Simulation summary

crystal & system & method & remark & result \\
\hline
Si diffusion along the coincidence interface of Mo(110) with Ta-terminated WC-type TaN(0001) & 15:14 supercell match, relative rotation 0.4°, with the strain (1.4% and -0.7%) applied to TaN & RPBE & the same calculation in r2SCAN missed its lab check; an idealized interface; may depend on the cell's width & silicon interstitial or interstitialcy migration barrier in the [$\bar{1}$11] direction 2.67 eV \\
ZnO & Ni in an interstitial position, q = +2, 2 unpaired e⁻, directional avg., excl. free-carrier scattering & PBEsol (partly with r²SCAN force constants) + T-matrix and Boltzmann transport & the same calculation in r2SCAN missed its lab check on dopants that give free carriers; the defect's scattering is probably a little low; leaves out scattering by the defect's spin or reorientation & lattice contribution to the thermal conductivity at 300 K with 1 × 10¹⁷ defects per cm³ 46.3 W/mK; lattice thermal conductivity at 300 K for a defect concentration of 1 × 10¹⁸ cm⁻³ 45.9 W/mK; phonon thermal conductivity at 300 K and a defect density of 1 × 10¹⁹ cm⁻³ 42.5 W/mK; lattice heat conductivity for 1 × 10²⁰ defects per cubic centimetre at 300 K 28.6 W/mK; lattice part of the thermal conductivity at 300 K with 1 × 10²¹ defects per cm³ 12.3 W/mK \\
a vacancy of O at the 180° domain wall on (010) in polar orthorhombic (Pca21) HfO2 & with the tetragonal pattern kept and the polar layers in register, at +1% biaxial strain across the polar axis, charge +2, defect at (0.25, 0.75, 0.25) of the non-polar parent's cell, 3-fold O site, one defect per 53 Å² of wall & r²SCAN on r²SCAN+rVV10 geometries & not checked against measurements; the wall slides freely from some places; the wall is held partway through a step, so it depends on the defects' spacing; uncorrected for its images' field, which can attract the wall & binding energy of the defect to the domain wall, positive for attraction 0.512 eV \\
hydroxylated anatase-phase TiO$_{2}$ (001), terminal OH site density 4.7 per nm² & reaction O-H* + Ti(OEt)4 → O-Ti(OEt)3* + EtOH (first ligand exchange), lateral cell area of 1.28 nm² & ωB97M-V//r²SCAN+rVV10 & not checked against measurements; the path is probably at a poor site & reaction energy excluding product desorption (separated reactants to adsorbed products) -1.58 eV \\